According to HSE06 hybrid DFT, Al substituting for Ga (next to 1 Ga, 1 S and 2 Te) in a sheet of Ga3TeSeS (5.56% Al) (remark: doubtful) has an E_vac − E_VBM of 5.76 eV.

According to HSE06 hybrid DFT, the (11-20) surface of In4P3As (R3m) (6.3 Å film) has a mean nearest-neighbour distance of 2.544 Å, a slab thickness d between the centres of the outermost atoms of 4.846 Å and a shortest interatomic contact of 2.511 Å.